HfTiWAu [P4/nmm] / r2SCAN, Reuss's bound at 300 K / Reuss bulk modulus at 300 K by r2SCAN: 161.1 GPa
Ti4NbAl [P21/m] / r2SCAN, Reuss's bound at 300 K / Reuss bulk modulus at 300 K by r2SCAN: 116.1 GPa
zircon-type TaBO₄ / r2SCAN, Reuss's bound at 300 K / Reuss bulk modulus at 300 K by r2SCAN: 284.4 GPa
TaNb₃Be₄B₄ [P6̄m2] / r2SCAN, Reuss's bound at 300 K / Reuss bulk modulus at 300 K by r2SCAN: 231.3 GPa
Sc₇HfO₄N₄ [P4/mmm] / r2SCAN, Reuss's bound at 300 K / Reuss bulk modulus at 300 K by r2SCAN: 204.0 GPa
Ba₂OsO₃N [Cmcm] / r2SCAN, Reuss's bound at 300 K / Reuss bulk modulus at 300 K by r2SCAN: 117.6 GPa
spinel ZnSc₂S₄ / r2SCAN, Reuss's bound at 300 K / Reuss bulk modulus at 300 K by r2SCAN: 79.5 GPa